Simulation summary

cobalt digermanide (CoGe2) [#12] by BLYP (remark: doubtful: it includes the strain energy of another functional's geometry) => ΔE (vs. I4/mcm phase) -41.52 meV atom⁻¹
NbSrO3 [#127] by HISS (remark: doubtful: it includes the strain energy of another functional's geometry) => ΔE (vs. I4/mcm phase) -5.03 meV atom⁻¹